Task: estimate the r²SCAN+rVV10 result for CsLa$_{3}$SnTe$_{3}$ (space group P2$_{1}$/m).
Answer: net magnetic moment μ 0.0 μ_B/atom